Computed values

ZrNiCuAl (P-3m1) | HISS | D(E) averaged from about 0.4 eV below to about 0.4 eV above E$_{F}$ 0.370 states/eV per atom
silver thioarsenate(100) slab (Pmn2$_{1}$), 15.5 Å thin film | HISS | E$_{vac}$ − E$_{CBM}$ 4.07 eV
Mg$_{2}$Sc$_{6}$O(111) slab (Fm$\bar{3}$m), 5.2 Å thin film | PBEsol | E$_{vac}$ − E$_{F}$ 3.92 eV
Gd$_{2}$GeO$_{5}$ (P2$_{1}$/c), point defect $\mathrm{Na_{Ge}}$, site fraction 1/4 | DD-RSH-CAM | calculated energy separation between the highest filled and lowest empty states 4.362 eV | total spin magnetic moment of the cell 55 μB | largest local magnetic moment (spin contribution) 6.987 μB
RbKCd2As2 (P-3m1), neutral K-on-Rb antisite, 24-atom cell, from the pure elements | PBEsol | formation enthalpy 0.00 eV
Zr$_{3}$Nb$_{2}$Sn$_{3}$ (P6$_{3}$/mcm), neutral point defect $\mathrm{V_{Sn}}$, 32-atom supercell | r2SCAN | average outward relaxation of the first-neighbor shell around the defect -0.114 Å | maximum host-atom displacement 0.684 Å
V$_{3}$MnGa$_{2}$C$_{2}$ (P3m1), point defect $\mathrm{Ti_{Mn}}$, site fraction 1/4 | SevenNet-0 (machine-learned potential) | substitution energy E$_{sub}$ -1.92 eV
RhPt$_{6}$Au (P4/mmm), neutral point defect $\mathrm{V_{Pt}}$ (next to 8 Pt and 4 Rh), 32-atom supercell | r2SCAN | average outward relaxation of the first-neighbor shell around the defect -0.078 Å | maximum host-atom displacement 0.095 Å
Ba$_{3}$Ru$_{2}$NiO$_{9}$ (P$\bar{3}$m1) | r2SCAN+rVV10 (remark: not the ground state) | calculated widest gap in the density of states around E$_{F}$ 0.546 eV | calculated energy separation between the highest filled and lowest empty states 0.546 eV
GdScCu$_{8}$Ga$_{2}$ (P$\bar{4}$m2) | PBEsol | D(E) averaged from about 0.4 eV below to about 0.4 eV above E$_{F}$ 0.241 states/eV per atom | spin polarisation in the vicinity of the Fermi level -2.26 % | largest local magnetic moment (spin contribution) 6.787 μB
CaNiGa$_{6}$ (P4/mmm), point defect $\mathrm{Al_{Ga}}$ (9-fold site), site fraction 1/24 | PBEsol | substitution energy E$_{sub}$ -0.12 eV
ordered Rb$_{0.5}$K$_{0.25}$Na$_{0.25}$PbSb (Cm) | PET-MAD-S 1.6+D3(BJ) (machine-learned potential) | G$_{VRH}$ 13.57 GPa | modulus of elasticity (Hill average) 33.96 GPa | maximum zone-centre vibrational frequency of the computational cell 158.3 cm^-1 | mixing enthalpy with respect to P3m1 RbKPb$_{2}$Sb$_{2}$ and P3m1 RbNaPb$_{2}$Sb$_{2}$ 4.501 meV/atom | Poisson's ratio from the Hill-averaged bulk and shear moduli 0.252 | polycrystalline P-wave velocity 2.651 km/s
Bi$_{4}$Ta$_{2}$O$_{11}$ (P$\bar{1}$), point defect $\mathrm{Cd_{Bi}}$ (site 3 of 4), site fraction 1/8 | PBEsol (remark: doubtful: the cell isn't fully relaxed) | total spin magnetic moment of the cell 1 μB | largest local magnetic moment (spin contribution) 0.153 μB
V$_{4}$Rh$_{4}$Co(001) slab (I4/mmm), 5.5 Å thin film | r2SCAN (remark: doubtful) | magnetic moment 0.56 Bohr magnetons per atom
YCuMnGe$_{2}$ (I$\bar{4}$m2), neutral point defect $\mathrm{V_{Ge}}$, 25-atom supercell | PBEsol | D(E) averaged from about 0.4 eV below to about 0.4 eV above E$_{F}$ 0.583 states/eV per atom | spin polarisation in the vicinity of the Fermi level -20.74 % | total spin magnetic moment of the cell 17.18 μB | largest local magnetic moment (spin contribution) 3.478 μB
La$_{5}$Ag$_{4}$ (C2/m) | PBEsol | Debye temperature derived from elastic moduli 146.2 K
La6AsP2Te3 (P-1) | PBEsol | D(E) averaged from about 0.4 eV below to about 0.4 eV above E$_{F}$ 0.413 states/eV per atom
Lu4NO3 (Pm-3m) | HSE06 | mean atomic volume 12.9 Å³ per atom
CmO (Fm$\bar{3}$m) | PBEsol (remark: not the ground state; doubtful) | D(E) averaged from about 0.4 eV below to about 0.4 eV above E$_{F}$ 0.543 states/eV per atom | spin polarisation in the vicinity of the Fermi level -53.96 %
ordered Hg$_{0.4}$Zn$_{0.6}$Se$_{0.8}$Te$_{0.2}$(010) slab (R3m), 4.2 Å thin film | r2SCAN | E$_{vac}$ − E$_{CBM}$ 3.81 eV
Mn$_{3}$Pt$_{12}$Ga (P4/mmm) | PBEsol+DMFT | long-time d-shell moment in the paramagnet (maximum over sites) 3.881 μB | largest instantaneous d-shell magnetic moment 3.996 μB
Fe$_{5}$CoPt$_{2}$ (I4/mmm), neutral point defect $\mathrm{Fe_{Pt}}$, 32-atom simulation cell, with respect to the elemental phases | r2SCAN (remark: doubtful: it includes the strain energy of another functional's geometry) | formation enthalpy 0.93 eV
Ga5AlAs4Sb2 (Pmm2), Si substituting for Ga (site 2 of 5), 1 in 10 | r2SCAN | unit-cell parameter a 4.180 Å | b-axis lattice constant 4.119 Å | lattice constant c 17.32 Å | mean dopant–neighbour distance over the 4 closest atoms 2.501 Å | volume change per atom 0.337 %
Be4B (P4/nmm), (100) surface, 10.0 Å film | rev-vdW-DF2 | D(E) averaged from about 0.2 eV below to about 0.2 eV above E$_{F}$ 0.119 states/eV per atom
Co4Pt6Ni2Cu3Au (P1) | EAM (force field) | polycrystalline shear wave velocity 1.849 km/s | Debye temperature derived from elastic moduli 266.4 K
CaSc2Zn9 (C2/m) | HSE06 | D(E) averaged from about 0.4 eV below to about 0.4 eV above E$_{F}$ 0.428 states/eV per atom
TiIrSi (Pnma), point defect $\mathrm{W_{Ti}}$, site fraction 1/8 | r2SCAN+SOC (remark: doubtful: it includes the strain energy of another functional's geometry) | substitution energy E$_{sub}$ 1.78 eV
Hf2TaSSe5, neutral Se vacancy (site 1 of 5) in a sheet, 27-atom cell, from the pure elements | r2SCAN | formation enthalpy 3.24 eV
MnRhCl$_{6}$ (C2), 2D sheet, 1-layer slab | r2SCAN+rVV10 | ionization potential (IP) 6.84 eV
W2OsTe4 (P-1) | r2SCAN | calculated E$_{g}$ 0.48 eV
RuRh$_{4}$Pt$_{4}$ (I4/mmm) | rMS-RPBEl (remark: doubtful: it includes the strain energy of another functional's geometry) | E$_{f}$ -0.04 eV per atom
La$_{2}$NTe(100) slab (P4/nmm), 9.4 Å thin film | PBEsol | γ$_{surf}$ 0.72 J m-2